Computed values

amorphous InGaO_x (In/Ga = 2/1), Ga atom (bonded to 5 O; 2.70 Å from the defect) at interstitial H (charge -1; as a hydroxyl; nearest metals Ga at 2.4 Å, In at 2.4 Å, Ga at 2.4 Å, In at 2.7 Å and Ga at 2.7 Å) | r2SCAN meta-GGA (remark: such values missed their lab check; a learned potential made the glass; the structure isn't a minimum in HSE06; metals trap two of the electrons, and in HSE06 such forms are almost never as stable as charge +1) | C_Q (e²qQ/h) of ⁷¹Ga: -24.5 MHz | EFG tensor asymmetry: 0.16
amorphous Ga2O3, Ga atom (bonded to 4 O; 2.90 Å from the defect) at an O vacancy holding two H (charge +2; as one H on metal and a hydroxyl; the missing O was bonded to 3 Ga; nearest metals Ga at 1.8 Å, Ga at 1.9 Å, Ga at 2.2 Å, Ga at 2.8 Å and Ga at 2.9 Å) | HSE06 on r2SCAN geometries (remark: such values missed their lab check; a learned potential made the glass) | C_Q (e²qQ/h) of ⁷¹Ga: 27.5 MHz
amorphous InGaZnO4 (cooled at 3 K/ps), Ga atom (bonded to 5 O; 3.70 Å from the defect) at an O vacancy holding one H (charge +1; as H on metal; the missing O was bonded to 2 Ga and 1 Zn; nearest metals Ga at 1.8 Å, Ga at 2.0 Å, Zn at 2.7 Å, Zn at 2.9 Å and Zn at 3.2 Å) | r2SCAN meta-GGA (remark: such values missed their lab check; a learned potential made the glass) | C_Q (e²qQ/h) of ⁷¹Ga: 17.9 MHz | EFG tensor asymmetry: 0.81
amorphous GaZnO_x (Ga/Zn = 5/1), Ga atom (bonded to 4 O at 1.77 to 1.87 Å), defect-free, quenched sample 1 | HSE06 on r2SCAN geometries (remark: such values missed their lab check; a learned potential made the glass) | C_Q (e²qQ/h) of ⁷¹Ga: -19.0 MHz
amorphous InGaO_x (In/Ga = 1/2), Ga atom (bonded to 5 O; 3.90 Å from the defect) at interstitial H (charge -1; as H on metal; nearest metals Ga at 1.5 Å, Ga at 2.2 Å, Ga at 2.8 Å, Ga at 3.1 Å and Ga at 3.7 Å) | r2SCAN meta-GGA (remark: such values missed their lab check; a learned potential made the glass; usually not the lowest form at this charge; includes a lasting rearrangement of the glass) | C_Q (e²qQ/h) of ⁷¹Ga: -20.1 MHz | EFG tensor asymmetry: 0.56
a-InGaZnO (In:Ga:Zn = 1:3:2), Ga atom (neighbours O at 1.77, 1.80 and 1.81 Å; nearest metal Ga at 2.83 Å; 2.32 Å from the defect) at an O vacancy (charge +2; the missing O was bonded to 2 Ga and 1 Zn; nearest metals Ga at 2.3 Å, Zn at 2.7 Å, Ga at 3.2 Å, Ga at 3.4 Å and Zn at 3.5 Å) | HSE06 on r2SCAN geometries (remark: such values missed their lab check; a learned potential made the glass) | C_Q (e²qQ/h) of ⁷¹Ga: 65.6 MHz | EFG tensor asymmetry: 0.23
a-InGaZnO (In:Ga:Zn = 4:1:1), Ga atom (bonded to 4 O at 1.80 to 1.90 Å), defect-free, quenched sample 4 | r2SCAN with semicore states (remark: such values missed their lab check; a learned potential made the glass) | C_Q (e²qQ/h) of ⁷¹Ga: -20.5 MHz
amorphous GaZnO_x (Ga/Zn = 2/1), Ga atom (bonded to 4 O; 3.65 Å from the defect) at an O vacancy holding one H (charge +1; as H on metal; the missing O was bonded to 2 Ga and 2 Zn; nearest metals Ga at 1.8 Å, Zn at 2.1 Å, Ga at 2.4 Å, Zn at 2.6 Å and Ga at 3.4 Å) | LAK on r2SCAN geometries (remark: such values missed their lab check; a learned potential made the glass) | C_Q (e²qQ/h) of ⁷¹Ga: 17.3 MHz